crystal  system  theory  remark  result
O vacancy decorated with NH near the interface of amorphous HfO2 on amorphous Al2O3  at a depth of 0.1 Å in amorphous Al2O3 from interface 1  hybrid DFT (HSE06)  one site in one model; this method missed its lab check  Fermi-contact term A_iso for N-14, atom of highest spin density, q = +1 28.2 MHz
defect complex of an oxygen vacancy and an added nitrogen atom near the a-HfO2/a-InGaZn4O7 heterointerface  at a depth of 0.2 Å in amorphous HfO2 from interface 1  hybrid DFT (HSE06)  one site in one model; this method missed its lab check  Fermi-contact term A_iso for N-14, atom of highest spin density, q = +4 47.7 MHz
Al vacancy near the interface of Si3N4 on the polar faces of Al0.25Ga0.75N  3.9 Å into the Al0.25Ga0.75N from interface 2 (N-face (000-1) Al0.25Ga0.75N against Si3N4), site bonded to 4 N  hybrid DFT (HSE06)  one site in one model; this method missed its lab check  Fermi-contact term A_iso for N-14, atom of highest spin density, q = -1 18.0 MHz
N-on-O substitutional defect near the amorphous Al2O3/amorphous InGa3Zn2O8 heterointerface  site with 2 Ga and 1 In neighbors in amorphous InGa3Zn2O8, 1.1 Å away from interface 1  hybrid DFT (HSE06)  one site in one model; this method missed its lab check  Fermi-contact term A_iso for N-14, atom of highest spin density, q = +2 32.3 MHz
O vacancy with 2 of its neighboring O swapped for 2 N, near the a-SiO2/a-InGaZnO4 interface  at a depth of 2.2 Å in amorphous InGaZnO4 from interface 1  hybrid DFT (HSE06)  one site in one model; this method missed its lab check  Fermi-contact term A_iso for N-14, atom of highest spin density, q = +2 15.8 MHz